Simulation summary

* tetragonal AlScY in I4/mmm: r2SCAN net moment 0.00 μB/atom
* cubic Ag₃PO₄ in P4̄3n: r2SCANh net moment 0.00 μB/atom
* Ca2LaZn2Si2O8(AsO4) in I41/acd: r2SCAN net moment 0.00 μB/atom
* tetragonal CoBi₂O₆ in P4₂/mnm: r2SCAN+U net moment 0.00 μB/atom
* LaAcN2 in R-3m: r2SCAN+rVV10 net moment 0.00 μB/atom
* orthorhombic AlBeMgF₇ in Cmce: HSE06 net moment 0.00 μB/atom
* tetragonal Fe₄SiSb₂ in I4/mcm: r2SCAN net moment 1.24 μB/atom
* tetragonal AlRuReSi₂ in I4mm: PBEsol net moment 0.00 μB/atom
* rhombohedral Co₁₂Fe₂Mn₅ in R3: r2SCAN net moment 2.30 μB/atom
* hexagonal ordered VSe₀.₇₅S₀.₂₅ in P6̄m2: r2SCAN net moment 0.00 μB/atom
* trigonal HfNiBa₂O₆ in P3̄m1: r2SCAN+U net moment 0.00 μB/atom
* hexagonal Ta₄Au₂N₃ in P6₃/mmc: PBEsol net moment 0.00 μB/atom
* Ti3N in P63/mmc: r2SCAN net moment 0.00 μB/atom
* monoclinic AlB₃O₆ in C2/m: r2SCAN+rVV10 net moment 0.00 μB/atom
* rhombohedral BiPb₂TlCs₄F₁₂ in R3̄: PBE0 net moment 0.00 μB/atom
* orthorhombic Au₇Ir₃Zr₅ in Imm2: r2SCAN net moment 0.00 μB/atom